First-principles data

Mo(CO)6 adsorbed on a full inhibitor layer of octylphosphonic acid (bound by OctPO3H2 + OH* → PC8H18O3* + H2O; 4.1 per nm²) on a-SiO$_{2}$ with an OH site density of 4.1 sites/nm² (surface cell area 1.45 nm²) was studied in transition-state theory on rev-vdW-DF2//r2SCAN+rVV10 (remark: not checked against measurements; one patch of a glass that a learned potential made; the slab has a lower form; with estimated vibrations), where its log10[k$_{des}$,mol (s⁻¹)] at 150 °C equals 12.8.
Within transition-state theory on r2SCAN+rVV10, Mo(CO)6 adsorbed on a full inhibitor layer of pivalic acid (bound by tBuCOOH → C5H9O2* + ½ H2; 3.9 per nm²), less one molecule per cell, on bare TiN(100) slab (surface cell area 1.78 nm²) (remark: not checked against measurements; its electronic state is in doubt; with estimated vibrations) is found to have a log10[k$_{des}$,mol (s⁻¹)] at 150 °C of 12.7.